DFT results

Zn2MgSi2O7 in No. 113 was studied in HSE06 (remark: doubtful: it includes the strain energy of another functional's geometry), where its formation energy equals -2.29 eV per atom. Within SOGGA11, the Ti-W-Mo-Co compound TiWMoCo in No. 44 (on the lattice of TiNbMoCo) is found to have a net magnetic moment of 0.20 μB per atom. Within HSE06, CsCu2P (cesium copper phosphide) in No. 141 (at 1 GPa) is found to have a volume of 30.1 Å³ per atom. the Mn-Ir compound Mn5Ir in No. 38 (on the lattice of Mn5Ni) was studied in r2SCAN, where its density of states within about 0.2 eV of the Fermi level equals 1.015 states/eV per atom.